According to optB88-vdW//rev-vdW-DF2, N(CH$_3$)$_2$ adsorbed on Mo(111) (periodic surface cell of 1.2 square nanometres) has a mean formation energy per adsorbate at 0.8 per nm², referenced to CH$_4$(g), NH$_3$(g) and H$_2$(g) of 0.47 eV, a mean formation energy per adsorbate at 1.7 per nm², referenced to CH$_4$(g), NH$_3$(g) and H$_2$(g) of 0.45 eV, a mean formation energy per adsorbate at 2.5 per nm², referenced to CH$_4$(g), NH$_3$(g) and H$_2$(g) of 0.43 eV, a mean formation energy per adsorbate at 3.3 per nm², referenced to CH$_4$(g), NH$_3$(g) and H$_2$(g) of 0.51 eV, a mean formation energy per adsorbate at 4.2 per nm², referenced to CH$_4$(g), NH$_3$(g) and H$_2$(g) of 0.59 eV and a mean formation energy per adsorbate at 5.0 per nm², referenced to CH$_4$(g), NH$_3$(g) and H$_2$(g) of 0.71 eV.